Simulation summary

* bcc Mo symmetric tilt Σ9 (114)/[1-10] GB with Fe solute, 1 solute atom per 0.84 nm²: r2SCAN (remark: this method missed its lab check) segregation energy from a substitutional site in bulk Mo (negative if bound) (most stable site) -0.80 eV
* otherwise H-terminated Si(001)-(2×1), reaction B(CH3)3(g) → B(CH3)2* + CH3* (dissociative adsorption) at the two atoms of one dimer (bare Si and bare Si), computational cell spanning 2.36 nm^2: rev-vdW-DF2//r2SCAN+rVV10 (remark: r2SCAN+rVV10 missed its lab check on barriers) activation barrier (from the adsorbed state) 0.12 eV, transition-state energy (relative to the separated reactants) -0.36 eV, reverse barrier 1.71 eV, overall barrier (largest rise from any state to a later one) 0.12 eV
* reaction MoF5(OH)(g) + e⁻ → MoF5⁺(g) + OH⁻(g) + e⁻: B2GP-PLYP-D3(BJ)//ωB97X-D3(BJ) (remark: not checked against measurements) thermochemical threshold energy at 0 K 11.17 eV
* BaZrO3 with the perovskite structure, (001)-oriented film under -1% biaxial strain, space group I4/mcm, pseudocubic axes with a ≤ b, single domain, 0 K, constant strain: LDA (remark: not checked against measurements) mean static permittivity 43.1, static permittivity normal to the film 49.0, static permittivity along a 40.1, static permittivity along b 40.1, static permittivity along c 49.0
* Zr(NMe2)4 adsorbed on bare Ir(111), 0.98 intact molecules per nm²: r2SCAN+rVV10 net Bader charge on the adsorbate 0.40 e, work function change on adsorption -1.74 eV
* an isolated pair of neutral Si and Ge atoms, lowest electronic state found, relative to the separate atoms: scalar-relativistic Hartree-Fock (remark: not checked against measurements) interaction energy (1.1 Å apart) 46.72 eV, interaction energy (1.2 Å apart) 31.59 eV, interaction energy (1.3 Å apart) 21.27 eV, interaction energy (1.4 Å apart) 14.06 eV, interaction energy (1.5 Å apart) 9.016 eV, interaction energy (1.6 Å apart) 5.567 eV
* amorphous mixed oxide of indium, gallium and zinc in the atomic proportions 2:1:1, H atom (neighbours In at 1.97 Å (which has 5 O), In at 2.11 Å (5 O), Zn at 2.16 Å (4 O); nearest O at 2.61 and 2.65 Å) at an O vacancy holding one H (charge +1; as H on metal; the missing O was bonded to 2 In, 1 Ga and 1 Zn; nearest metals In at 2.1 Å, Zn at 2.2 Å, In at 2.2 Å, Ga at 2.5 Å and Zn at 3.0 Å): r2SCAN (remark: such values missed their lab check, which had only other elements; a learned potential made the glass) quadrupole coupling C_Q of ²H 0.023 MHz, field-gradient asymmetry η 0.71
* formation of [Ag(C2H4NO2)(H2O)3] and 2 H2O from [Ag(H2O)5]⁺ and C2H4NO2⁻ in aqueous solution, ligand, in any protonation state: glycinate: LC-ωPBE-D3(BJ)/SMD//B3LYP-D4 with no outer waters (remark: the same calculation in ωB97M-V/SMD missed its lab check; the method's mean absolute error on like measurements is 8.8 log units; a structure keeps a stray imaginary mode) log10 of the binding constant at 25 °C 8.3
* the gas-phase ion-pair formation e⁻ + SnMe3(dmp) → SnMe2(dmp)⁺ + CH3⁻ + e⁻, dmp: 3-dimethylaminopropyl: ωB97M-V//ωB97X-D3(BJ) (remark: not checked against measurements) thermochemical threshold energy at 0 K 7.32 eV
* Y(Hf) substitutional point defect at the 180° domain wall with (100) wall plane in FE orthorhombic Pca2_1 HfO2, with the tetragonal pattern reversed and the polar layers in register, charge -1, defect at (0, 0, 0) of the non-polar parent's cell, one defect per 51 Å² of wall: r2SCAN+rVV10 (remark: not checked against measurements; uncorrected for its images' field, which can attract the wall) binding energy to the wall (positive if they attract) 0.146 eV, size of its energy difference between the two domains 0.002 eV
* gaseous RhH(PF3)3, name: hydridotris(trifluorophosphine)rhodium: ωB97M-V//ωB97X-D3(BJ) Rh 4d share of the orbital emptied by vertical ionization 80 %, Rh 5s share of the orbital emptied by vertical ionization 12 %, root-mean-square radius of the orbital emptied by vertical ionization 1.2 Å
* CF2ICF2I⁺(g) dissociating from its rearranged geometry to CF2ICF2(g) and I⁺(g), parent molecule: tetrafluoro-1,2-diiodoethane: ωB97M-V//ωB97X-D3(BJ) (remark: not checked against measurements) dissociation energy at 0 K 2.91 eV
* HN(CH3)2 on the Al-terminated (001) surface of θ-phase CuAl2: detailed balance with unit sticking on optB88-vdW//rev-vdW-DF2 (remark: the same calculation in rev-vdW-DF2 missed its lab check on binding energies) log10 of the desorption rate constant in s⁻¹ (200 °C) 4.6, log10 of the desorption rate constant in s⁻¹ (300 °C) 6.7, log10 of the desorption rate constant in s⁻¹ (400 °C) 8.1
* one Au atom on free-standing monolayer 1H-MoTe2 with O in place of one Te of the upper face, at the transition state for passing through: r2SCAN+rVV10 deformation energy of the sheet 3.42 eV
* Zn-substituted GaN (P63mc, Ga-site dopant fraction 6.25%, dopant concentration 2.7×10²¹ cm⁻³), periodic neutral impurities, r2SCAN lattice of the undoped host, spin-orbit coupling neglected: r2SCAN (remark: not checked against measurements) share of the conduction band edge on Zn 1.4 %, spin splitting of the conduction band edge (minority minus majority) 0.016 eV
* Si–N bond cleavage by HF together with H3O⁺ in the silicon nitride cluster model Si(NH2)F2-NH2 in aqueous solution, 3 more waters included explicitly, 1 mol dm⁻³ etchant with its components already associated, proceeds associatively, not by the lowest path found: PBE0-D3(BJ)/SMD//B3LYP-D4 (remark: this method missed its lab check; rough, as a constrained structure stands in for a saddle; ωB97M-V's Si-N barriers are far below those from measured etch rates) Gibbs energy barrier at 25 °C (largest rise from the reactants or any minimum reached first) 74.0 kJ/mol
* HfF4(100) with one added HfF4 unit, reaction Hf* + 4 F* + CH4(g) → HfF3(CH3)(g) + HF(g) at the added Hf atom (originally bonded to 6 F), in-plane supercell area: 1.52 nm2: ωB97M-V//r2SCAN+rVV10 (remark: r2SCAN+rVV10 missed its lab check on which materials etch) overall reaction energy per atom removed 4.37 eV
* gas-phase reaction SiMe3(iPr) → SiMe3 + iPr: ωB97M(2)//PBE0-D3(BJ) bond dissociation enthalpy at 298 K 361.7 kJ/mol
* amorphous Ta2O5 with 4.7 OH/nm², reaction SiMe3(NMe2) → SiMe3* + NMe2* (SiMe3(NMe2) = (dimethylamino)trimethylsilane), supercell area 1.27 nm², p_gas = 10 Pa: transition-state theory on HSE06-D3(BJ)//r2SCAN+rVV10 (remark: r2SCAN+rVV10 missed its lab check on sticking probabilities; one patch of a glass that a learned potential made; the slab has a lower form; with estimated vibrations) log10 of the rate constant of the reaction from the adsorbed state in s⁻¹ (250 °C) 5.2
* amorphous HfO2 with 6.7 OH/nm², reaction O-H* + Ru(PhEt)(Et-chd) → O-Ru(PhEt)(Et-chd·H)* (Ru(PhEt)(Et-chd) = (1-ethyl-1,4-cyclohexadiene)(ethylbenzene)ruthenium), 1.19 nm² periodic slab model: ωB97M-V//r2SCAN+rVV10 (remark: not checked against measurements; a structure isn't fully relaxed; one patch of a glass that a learned potential made) reaction energy (from the separated reactants to the adsorbed products) -1.01 eV
* Al (Fm-3m), interstitial S: r2SCAN relaxation volume (216-site supercell) 34.6 Å³, distance from the defect atom to the nearest Al atom 2.21 Å
* GaInZnO4 (R3m), yttrium at the indium position: DD-RSH-CAM (remark: not converged with the cell's size; the carriers may be the host's own; a charge may not be stable) zero phonon line (electron capture at charge +1) 3.36 eV, relaxation energy (electron capture at charge +1) 1.35 eV, mean phonon energy (electron capture at charge +1) 40 meV, lower bound on the Huang Rhys factor (electron capture at charge +1) 34.0, classical barrier to nonradiative capture (electron capture at charge +1) 0.76 eV, emission peak if radiative (electron capture at charge +1) 2.02 eV
* W (Im-3m), tensile axis ∥ [211], all other σij = 0: r2SCAN transverse strain (perpendicular to the load and to [01-1], at 15% tensile strain) -2.6 %, transverse strain (perpendicular to the load and to [01-1], at 16.2% tensile strain) -2.6 %, transverse strain (perpendicular to the load and to [01-1], at 17.5% tensile strain) -2.6 %, transverse strain (perpendicular to the load and to [01-1], at 18.8% tensile strain) -2.6 %, transverse strain (perpendicular to the load and to [01-1], at 20% tensile strain) -2.4 %
* clean GaAs(001)(2×4)-β2, reaction SiH4(g) → SiH3* + H* (dissociative adsorption; SiH3 goes to the As atom and H to the Ga atom) at a threefold atom at the trench's edge and the dimer atom that it bears (bare Ga and bare As), 2.55 nm² simulation cell: r2SCAN+rVV10 Si-As distance at the transition state (a bond that the reaction forms) 2.67 Å, H-Ga distance at the transition state (a bond that the reaction forms) 1.69 Å, Si-H distance at the transition state (a bond that the reaction breaks) 1.76 Å, lower bound on the transition state's imaginary frequency 375 cm-1
* zinc-blende SiC, hydrogen interstitial, 3C polytype, charge 0, spin 1/2, about Cs symmetry, nucleus: H with 1 C at 1.08 Å and 1 Si at 1.66 Å, part of the defect, 1.66 Å from the atom with the most spin: DD-PBE0 on HSE06 geometries (remark: this charge is never the stable one; the cell is far too small for this state) isotropic ¹H hyperfine coupling a -4.68 MHz, axial ¹H hyperfine coupling b (A∥ = a + 2b) 3.98 MHz, net spin on the atom (in its Voronoi cell) 0.016 electrons
* an isolated pair of neutral Li and In atoms, lowest electronic state found, classical scattering by the repulsive part of the potential, by centre-of-mass energy: scalar-relativistic PBE0 (remark: not checked against measurements) momentum-transfer cross section (at 100 eV) 2.16 Å², momentum-transfer cross section (at 300 eV) 1.12 Å², momentum-transfer cross section (at 1000 eV) 0.472 Å², momentum-transfer cross section (at 3000 eV) 0.189 Å²
* amorphous SiO2 with 4.1 OH/nm², tetrakis(dimethylamido)hafnium adsorbed on a full inhibitor layer of HCOOH (bound by HCOOH + OH* → CHO2* + H2O; 4.1 per nm²), 1.45 nm² periodic slab model: optB88-vdW//r2SCAN+rVV10 (remark: not checked against measurements; one patch of a glass that a learned potential made; the slab has a lower form) molecular adsorption energy (negative if bound) -1.07 eV
* clean Cu(111) surface, reaction Ru(EtCp)2 → C14H17Ru* + H* (by C-H scission; Ru(EtCp)2 = bis(ethylcyclopentadienyl)ruthenium) at a full inhibitor layer of pyridine (bound by pyridine → C5H4N* + ½ H2; 4.7 per nm²), 1.48 nm² periodic slab model: optB88-vdW//r2SCAN+rVV10 (remark: not checked against measurements; the inhibitors move aside, over an unknown barrier) transition-state energy (relative to the separated reactants) 1.98 eV, activation barrier (from the adsorbed state) 2.74 eV, shift of the transition-state energy by the inhibitor (inhibited less uninhibited surface, each at its best site) 1.81 eV, reaction energy (from the separated reactants to the adsorbed products) 1.53 eV
* amorphous mixed oxide of indium, gallium and zinc in the atomic proportions 3:1:2, O atom (neighbours Ga at 1.85 Å (which has 4 O), In at 2.11 Å (5 O), In at 2.13 Å (6 O)), quenched sample no. 4, free of defects, convolved with a 1 eV broadening function, energies calibrated on the observed peak of ZnO: r2SCAN with half a core hole (remark: such values missed their lab check; a learned potential made the glass) onset of the O K-edge absorption (where the cross-section reaches 0.25 Mb) 531.73 eV, centroid of the O K-edge absorption (over 528 to 548 eV) 538.68 eV, peak energy of the O K-edge absorption (1st of 2 peaks) 534.1 eV, peak energy of the O K-edge absorption (2nd of 2 peaks) 537.6 eV
* RuF4 adsorbed on Ru/Si-terminated CsCl-type RuSi(110): r2SCAN+rVV10//rev-vdW-DF2 (remark: the same calculation in rev-vdW-DF2 missed its lab check on binding energies) harmonic free energy of adsorption at 10 Pa (200 °C) -1.96 eV, harmonic free energy of adsorption at 10 Pa (300 °C) -1.66 eV, harmonic free energy of adsorption at 10 Pa (400 °C) -1.36 eV
* dissociative attachment of a free electron to CF2ClI (gas phase, products CF2Cl⁻ and I): B2GP-PLYP-D3(BJ)//ωB97X-D3(BJ) (remark: not checked against measurements) thermochemical threshold energy at 0 K 0.05 eV
* SiMe2(NMe2)2 adsorbed on a free monolayer of MoS2, with one top S in 16 missing, coverage 0.72 per nm², intact: r2SCAN+rVV10 (remark: not checked against measurements) adsorption energy (negative if bound) -0.61 eV